Computed values

Calculations on a Zn atom (neighbours O at 1.99, 2.01 and 2.04 Å; H at 1.63 Å; nearest metal Zn at 3.16 Å; 1.63 Å from the defect) at interstitial H (charge -1; as H on metal; nearest metals Zn at 1.6 Å, In at 2.3 Å, In at 2.6 Å, Zn at 3.7 Å and Ga at 3.7 Å) in amorphous In-Ga-Zn-O (In:Ga:Zn = 3:1:1) with HSE06 ΔSCF on r2SCAN geometries (remark: not checked against measurements; a learned potential made the glass; usually not the lowest form at this charge; includes a lasting rearrangement of the glass; without the cell's charged background, about 0.2 eV higher per unit of positive charge) yield a zinc 2p core-level binding energy minus its mean value in the film without defects of -0.01 eV.